rVV10 run on InBiS (space group C2/m) finished: VRH shear modulus G = 9.54 GPa, modulus of elasticity (Hill average) = 24.57 GPa, Poisson's ratio (Hill) = 0.287
EAM (force field) run on FeCoPt2Ni3 (space group P2/m) finished: VRH shear modulus G = 54.99 GPa, modulus of elasticity (Hill average) = 149.4 GPa, maximum phonon frequency at Γ (simulation cell) = 287.8 cm^-1, Co2Pt2Ni3–Fe2Pt2Ni3 mixing energy (R-3m endmembers as reference) = -3.054 meV atom⁻¹, Poisson's ratio (Hill) = 0.359, polycrystalline longitudinal elastic wave velocity vl = 4.308 km s⁻¹
PET-MAD-S 1.6 (machine-learned potential) run on monoclinic W2Sb3 (space group C2/m) finished: VRH shear modulus G = 57.97 GPa, modulus of elasticity (Hill average) = 145.8 GPa, maximum phonon frequency at Γ (simulation cell) = 247.6 cm^-1, Poisson's ratio (Hill) = 0.257, polycrystalline longitudinal elastic wave velocity vl = 3.952 km s⁻¹, vt (polycrystal) = 2.260 km s⁻¹
PBEsol run on YInGaN3 (space group P21) finished: VRH shear modulus G = 46.80 GPa, modulus of elasticity (Hill average) = 126.4 GPa, Poisson's ratio (Hill) = 0.351, polycrystalline longitudinal elastic wave velocity vl = 5.824 km s⁻¹, vt (polycrystal) = 2.792 km s⁻¹
MACE-MPA-0 (machine-learned potential) run on tetragonal Sn4Ir4In2Ba (space group I-42m) finished: VRH shear modulus G = 50.04 GPa, modulus of elasticity (Hill average) = 130.4 GPa, C11 = 190.2 GPa, C12 = 53.08 GPa, C13 = 78.86 GPa, C33 = 191.7 GPa
PET-MAD-S 1.6 (machine-learned potential) run on orthorhombic indium monosulfide finished: VRH shear modulus G = 20.43 GPa, modulus of elasticity (Hill average) = 50.19 GPa, Poisson's ratio (Hill) = 0.229, polycrystalline longitudinal elastic wave velocity vl = 3.433 km s⁻¹, vt (polycrystal) = 2.036 km s⁻¹, elastic Debye temperature θD = 230.4 K
MACE-MPA-0 (machine-learned potential) run on Ca3RhIn3Ge2 (space group P-62m) finished: VRH shear modulus G = 33.47 GPa, modulus of elasticity (Hill average) = 84.15 GPa, C11 = 95.51 GPa, C12 = 34.48 GPa, C13 = 41.81 GPa, C33 = 92.98 GPa
MACE-MPA-0 (machine-learned potential) run on tetragonal Nb6ON5 (space group I4/mmm) finished: VRH shear modulus G = 114.0 GPa, modulus of elasticity (Hill average) = 293.5 GPa, maximum phonon frequency at Γ (simulation cell) = 664.3 cm^-1, Poisson's ratio (Hill) = 0.287, polycrystalline longitudinal elastic wave velocity vl = 7.494 km s⁻¹, vt (polycrystal) = 4.093 km s⁻¹
PBEsol run on TiVO4 (space group C2/m) finished: VRH shear modulus G = 62.94 GPa, modulus of elasticity (Hill average) = 169.5 GPa, largest atomic spin magnetic moment = 0.681 μB, Poisson's ratio (Hill) = 0.347, polycrystalline longitudinal elastic wave velocity vl = 8.275 km s⁻¹, vt (polycrystal) = 4.009 km s⁻¹
PET-OMat-S (machine-learned potential) run on Co3PdNi2 (space group P4/mmm) finished: VRH shear modulus G = 88.00 GPa, modulus of elasticity (Hill average) = 226.6 GPa, C11 = 338.6 GPa, C12 = 77.37 GPa, C13 = 135.3 GPa, C33 = 234.0 GPa
PBEsol run on monoclinic HfSnSi2O7 (space group C2) finished: VRH shear modulus G = 62.45 GPa, modulus of elasticity (Hill average) = 160.1 GPa, Poisson's ratio (Hill) = 0.282
SevenNet-l3i5 (machine-learned potential) run on monoclinic ordered Ta0.25Nb0.75As0.5P0.5 (space group C2) finished: VRH shear modulus G = 88.70 GPa, modulus of elasticity (Hill average) = 227.7 GPa, Poisson's ratio (Hill) = 0.283
optB88-vdW run on AuSnAs (space group C2) finished: VRH shear modulus G = 23.29 GPa, modulus of elasticity (Hill average) = 60.02 GPa, Poisson's ratio (Hill) = 0.288, polycrystalline longitudinal elastic wave velocity vl = 3.088 km s⁻¹, vt (polycrystal) = 1.684 km s⁻¹, elastic Debye temperature θD = 188.0 K
PET-OMat-S (machine-learned potential) run on tetragonal AuNi2Hf2 (space group P4/mbm) finished: VRH shear modulus G = 63.04 GPa, modulus of elasticity (Hill average) = 167.4 GPa, C11 = 240.4 GPa, C12 = 113.7 GPa, C13 = 136.3 GPa, C33 = 203.0 GPa
PET-OMat-S (machine-learned potential) run on monoclinic Cu2AgZnLi10 (space group C2) finished: VRH shear modulus G = 9.23 GPa, modulus of elasticity (Hill average) = 24.93 GPa, maximum phonon frequency at Γ (simulation cell) = 418.0 cm^-1, Li5AgCu–Li5ZnCu mixing energy (Imm2 endmembers as reference) = -1.542 meV atom⁻¹, Poisson's ratio (Hill) = 0.350, polycrystalline longitudinal elastic wave velocity vl = 3.765 km s⁻¹
PBEsol run on monoclinic CdCuCsSeS (space group C2/m) finished: VRH shear modulus G = 7.52 GPa, modulus of elasticity (Hill average) = 20.15 GPa, maximum phonon frequency at Γ (simulation cell) = 396.4 cm^-1, Poisson's ratio (Hill) = 0.340, polycrystalline longitudinal elastic wave velocity vl = 2.466 km s⁻¹, vt (polycrystal) = 1.215 km s⁻¹
EAM (force field) run on monoclinic PtPdTi10 (space group C2/m) finished: VRH shear modulus G = 30.80 GPa, modulus of elasticity (Hill average) = 85.61 GPa, maximum phonon frequency at Γ (simulation cell) = 296.5 cm^-1, Poisson's ratio (Hill) = 0.390, polycrystalline longitudinal elastic wave velocity vl = 5.244 km s⁻¹, vt (polycrystal) = 2.230 km s⁻¹
PET-OMat-S (machine-learned potential) run on Sr2NiCu (space group P63/mmc) finished: VRH shear modulus G = 15.89 GPa, modulus of elasticity (Hill average) = 40.13 GPa, C11 = 57.00 GPa, C12 = 23.15 GPa, C13 = 11.22 GPa, C33 = 50.82 GPa
PET-MAD-S 1.6 (machine-learned potential) run on monoclinic Ru6Ta5Zr (space group P2/m) finished: VRH shear modulus G = 53.88 GPa, modulus of elasticity (Hill average) = 148.1 GPa, Poisson's ratio (Hill) = 0.374, polycrystalline longitudinal elastic wave velocity vl = 4.403 km s⁻¹, vt (polycrystal) = 1.973 km s⁻¹, elastic Debye temperature θD = 262.8 K
rev-vdW-DF2 run on HfZr3Se8 (space group R-3m) finished: VRH shear modulus G = 15.85 GPa, modulus of elasticity (Hill average) = 40.88 GPa, C11 = 109.3 GPa, C12 = 23.24 GPa, C13 = 9.46 GPa, C33 = 35.17 GPa
SevenNet-0 (machine-learned potential) run on triclinic ordered CsTiTe1.5Se0.5 (space group P1) finished: VRH shear modulus G = 3.01 GPa, modulus of elasticity (Hill average) = 8.27 GPa, maximum phonon frequency at Γ (simulation cell) = 270.2 cm^-1, CsTiTe2–CsTiSe2 mixing energy (C2/c endmembers as reference) = 5.777 meV atom⁻¹, Poisson's ratio (Hill) = 0.372, polycrystalline longitudinal elastic wave velocity vl = 1.914 km s⁻¹
PET-OMat-S (machine-learned potential) run on monoclinic Cr3RbCs2Se6 (space group Cm) finished: VRH shear modulus G = 24.22 GPa, modulus of elasticity (Hill average) = 60.87 GPa, maximum phonon frequency at Γ (simulation cell) = 243.2 cm^-1, RbCrSe2–CsCrSe2 mixing energy (R3m endmembers as reference) = 2.818 meV atom⁻¹, Poisson's ratio (Hill) = 0.257, polycrystalline longitudinal elastic wave velocity vl = 3.791 km s⁻¹
MACE-MPA-0 (machine-learned potential) run on monoclinic Pt2Nb3TiTa2 (space group C2) finished: VRH shear modulus G = 87.45 GPa, modulus of elasticity (Hill average) = 232.6 GPa, maximum phonon frequency at Γ (simulation cell) = 207.7 cm^-1, Ta3Nb3Pt2–Ti3Nb3Pt2 mixing energy (R32 endmembers as reference) = -1.340 meV atom⁻¹, Poisson's ratio (Hill) = 0.330, polycrystalline longitudinal elastic wave velocity vl = 5.136 km s⁻¹
PBEsol run on tetragonal Cu2MgGeTe4 (space group I-42m) finished: VRH shear modulus G = 19.51 GPa, modulus of elasticity (Hill average) = 51.98 GPa, C11 = 68.74 GPa, C12 = 44.82 GPa
PET-OMat-S (machine-learned potential) run on cubic BiCu4In4Sb3 (space group P-43m) finished: VRH shear modulus G = 6.36 GPa, modulus of elasticity (Hill average) = 18.44 GPa, maximum phonon frequency at Γ (simulation cell) = 141.2 cm^-1, InCuSb–InCuBi mixing energy (F-43m endmembers as reference) = 0.347 meV atom⁻¹, Poisson's ratio (Hill) = 0.449, polycrystalline longitudinal elastic wave velocity vl = 2.990 km s⁻¹
SevenNet-l3i5 (machine-learned potential) run on monoclinic Cu2Mg2Ca (space group C2/m) finished: VRH shear modulus G = 16.84 GPa, modulus of elasticity (Hill average) = 44.54 GPa, Poisson's ratio (Hill) = 0.323, polycrystalline longitudinal elastic wave velocity vl = 4.412 km s⁻¹, vt (polycrystal) = 2.256 km s⁻¹, elastic Debye temperature θD = 269.9 K
PET-MAD-S 1.6 (machine-learned potential) run on MgHgS2 (space group Cm) finished: VRH shear modulus G = 16.69 GPa, modulus of elasticity (Hill average) = 45.53 GPa, Poisson's ratio (Hill) = 0.364, polycrystalline longitudinal elastic wave velocity vl = 3.976 km s⁻¹, vt (polycrystal) = 1.840 km s⁻¹, elastic Debye temperature θD = 212.9 K
PBEsol run on monoclinic ordered Sc0.4In0.2Ga0.4N (space group C2/m) finished: VRH shear modulus G = 119.3 GPa, modulus of elasticity (Hill average) = 299.8 GPa, Poisson's ratio (Hill) = 0.257, polycrystalline longitudinal elastic wave velocity vl = 7.568 km s⁻¹, vt (polycrystal) = 4.330 km s⁻¹
PBEsol run on trigonal Ga2AlIn3Sb6 (space group P31m) finished: VRH shear modulus G = 23.65 GPa, modulus of elasticity (Hill average) = 60.61 GPa, maximum phonon frequency at Γ (simulation cell) = 290.0 cm^-1, InGaSb2–InAlSb2 mixing energy (P3m1 endmembers as reference) = 1.343 meV atom⁻¹, Poisson's ratio (Hill) = 0.281, calculated Vickers hardness (empirical relation) = 3.571 GPa
HSE06 run on monoclinic ordered BeZn2Te0.5Se2.5 (space group Cm) finished: VRH shear modulus G = 32.36 GPa, modulus of elasticity (Hill average) = 82.93 GPa, BeZn2Te3–BeZn2Se3 mixing energy (P3m1 endmembers as reference) = 32.60 meV atom⁻¹, Poisson's ratio (Hill) = 0.281, polycrystalline longitudinal elastic wave velocity vl = 4.598 km s⁻¹, vt (polycrystal) = 2.536 km s⁻¹
MACE-MPA-0 (machine-learned potential) run on tetragonal Zn4CuHf5 (space group P4/mmm) finished: VRH shear modulus G = 48.02 GPa, modulus of elasticity (Hill average) = 125.8 GPa, C11 = 136.5 GPa, C12 = 95.30 GPa, C13 = 96.84 GPa, C33 = 142.7 GPa
PBEsol run on tetragonal VY2AsO8 (space group I-4) finished: VRH shear modulus G = 66.08 GPa, modulus of elasticity (Hill average) = 173.7 GPa, maximum phonon frequency at Γ (simulation cell) = 814.6 cm^-1, YVO4–YAsO4 mixing energy (I41/a endmembers as reference) = -1.687 meV atom⁻¹, Poisson's ratio (Hill) = 0.314, polycrystalline longitudinal elastic wave velocity vl = 6.879 km s⁻¹